First-principles data

- gaseous InHI2⁻, doublet, anion of: hydridodiiodoindium: ωB97X-D3(BJ) harmonic frequency ω_1 (of 6 modes, lowest first) 46 cm^-1, harmonic frequency ω_2 (of 6 modes, lowest first) 163 cm^-1, harmonic frequency ω_3 (of 6 modes, lowest first) 174 cm^-1, harmonic frequency ω_4 (of 6 modes, lowest first) 420 cm^-1, harmonic frequency ω_5 (of 6 modes, lowest first) 445 cm^-1, harmonic frequency ω_6 (of 6 modes, lowest first) 1599 cm^-1
- bare Si(100), with buckled dimers (p(2×2)), band of the Si-N stretch of N bonded to two C and Si (mixed with the motion of the slab's own bonds; one mode per cell) at the reacting site after the step Hf(NEtMe)4 → Hf(NEtMe)3* + NEtMe*, 1.2 nm² cell: r2SCAN+rVV10 (remark: the product may have lower forms) harmonic frequency ω 671 cm^-1, harmonic freq. (deuterated, H → D) 612 cm^-1
- alpha-Al2O3 (space group R-3c), N on O's site next to N on O's site, charge 0, C1 symmetry, local vibrational mode: the only one, shared by the defect's N and N: r2SCAN (remark: its lab check passed, but had no case like this; may lie within the host's longitudinal optical band) harmonic frequency ω 905 cm^-1, vibrational frequency in the harmonic approximation with both defect N atoms labeled as ¹⁵N rather than ¹⁴N 888 cm^-1
- (0001) face of beta-Si3N4 carrying 6.0 NH2 sites and 6.0 NH sites per nm², gain peak (mostly the scissor of NH2 bonded to Hf and Si; the lower in wavenumber of 2 such) in the infrared difference spectrum (after less before, reacting groups only, field normal to the surface, 20 cm-1 line width) of the step N-H* + Hf(OMe)4 → N-Hf(OMe)3* + MeOH, simulation cell of 1.5 nm²: r2SCAN+rVV10 (remark: such values missed their lab check in r2SCAN+rVV10; the product may have lower forms) harmonic frequency ω 1554 cm^-1
- ordered Hf0.5Zr0.5O2 (space group Pc, monoclinic), Mg atom occupying a Hf lattice site paired with H at an interstitial site (Mg_Hf–H_i), polar orthorhombic phase, Hf and Zr in alternate (001) planes, charge -1, C1 symmetry, local vibrational mode: the 2nd highest of 2, a bend or wag of H across its bond to O: PBEsol at r2SCAN's lattice harmonic frequency ω 877 cm^-1
- amorphous SiO2 with 4.1 OH per nm², band of the O-H stretch of OH bonded to Si (2 modes per cell) at the reacting site before the step O-H* + Si(nPr)(OMe)3 → O-Si(nPr)(OMe)2* + MeOH, 1.5 nm² cell: r2SCAN+rVV10 (remark: such values missed their lab check in r2SCAN+rVV10; one small patch, and a learned potential made the glass) harmonic freq. (intensity-weighted avg.) 3843 cm^-1, Morse estimate of the anharmonic vibrational wave number 3657 cm^-1, harmonic freq. (deuterated, H → D) 2799 cm^-1
- 4H-silicon carbide, missing Si atom paired with H at an interstitial site (v_Si–H_i), 4H polytype, charge -2, C1 but nearly Cs symmetry, local vibrational mode: the highest of 3, mainly a stretch of C-H: r2SCAN harmonic frequency ω 2960 cm^-1, harmonic wavenumber with deuterium substituted for the hydrogen atom of the defect 2171 cm^-1, harmonic vibrational frequency with carbon-13 substituted for carbon-12 at a neighbouring site 1.10 Å from the defect's hydrogen atom 2952 cm^-1
- amorphous Si2N2O with 1.7 NH2, 3.4 OH and 3.4 NH per nm², band of the rock of NH2 bonded to Si (mixed with the bend of OH bonded to Si; the lower in wavenumber of 2 such; one mode per cell), 1.2 nm² cell: r2SCAN+rVV10 (remark: such values missed their lab check in r2SCAN+rVV10; one small patch, and a learned potential made the glass) harmonic frequency ω 855 cm^-1
- bixbyite indium(III) oxide, C atom occupying an O lattice site (C_O), charge +2, C1 symmetry, local vibrational mode: the 3rd highest of 3: RPBE at r2SCAN's lattice (remark: its lab check passed, but had no case like this) harmonic frequency ω 815 cm^-1
- gaseous O2CH, name: the neutral radical of the formato ligand: ωB97X-D3(BJ) harmonic frequency ω_1 (of 6 modes, lowest first) 340 cm^-1, harmonic frequency ω_2 (of 6 modes, lowest first) 924 cm^-1, harmonic frequency ω_3 (of 6 modes, lowest first) 1020 cm^-1, harmonic frequency ω_4 (of 6 modes, lowest first) 1189 cm^-1, harmonic frequency ω_5 (of 6 modes, lowest first) 1819 cm^-1, harmonic frequency ω_6 (of 6 modes, lowest first) 2625 cm^-1
- wurtzite aluminum nitride (space group P63mc, hexagonal), O at an interstitial site (O_i), charge 0, Cs symmetry, local vibrational mode: the only one: r2SCAN harmonic frequency ω 1053 cm^-1, harmonic wavenumber after ¹⁶O → ¹⁸O isotopic substitution of the defect's oxygen 1018 cm^-1, harmonic frequency ω with nitrogen-15 substituted for one nitrogen-14 atom at a distance of 1.47 Å from the defect's oxygen 1042 cm^-1
- HfSiO4 (space group I41/amd), Si on Hf's site next to interstitial H, charge +1, C1 symmetry, local vibrational mode: the 2nd highest of 3, a bend or wag of H across its bond to O: RPBE at r2SCAN's lattice harmonic frequency ω 1232 cm^-1